DFT results

We ran hybrid DFT (HSE06) on La on Hf's site next to S on O's site in monoclinic HfO2 (space group P21/c) (charge 0, spin 1/2, on the O site with 3 Hf at a mean 2.08 Å, about C1 symmetry, nucleus: Hf with 6 O at 2.04 to 2.24 Å and 1 S at 2.45 Å, 2.45 Å from the atom with the most spin) (remark: this charge is never the stable one; the isotropic part lacks core polarization) and found that its isotropic ¹⁷⁷Hf hyperfine coupling a is 5.50 MHz and its axial ¹⁷⁷Hf hyperfine coupling b (A∥ = a + 2b) is 2.63 MHz. When C on O's site next to W on Hf's site in HfZrO4 (space group Pc) (polar orthorhombic phase, Hf and Zr in alternate (001) planes, charge -1, spin 1/2, on the O site with 1 Hf and 2 Zr at a mean 2.11 Å, about C1 symmetry, nucleus: Hf with 7 O at 2.03 to 2.28 Å, 3.75 Å from the atom with the most spin) is calculated with r2SCAN on HSE06 geometries (remark: hardly checked against measurements for such a metal; the isotropic part lacks core polarization), the isotropic ¹⁷⁷Hf hyperfine coupling a is 2.07 MHz and the axial ¹⁷⁷Hf hyperfine coupling b (A∥ = a + 2b) is 0.35 MHz.